Computed values

GGA-PBEsol run on SrTlO6I (P312) finished: static relative permittivity = 12
r2SCAN meta-GGA run on Mg2Ru2O8ClF (Cm) (remark: doubtful: the cell and its end members may not have kept one structure) finished: MgRuO4F–MgRuO4Cl mixing energy (C2/m endmembers as reference) = 3.951 meV atom⁻¹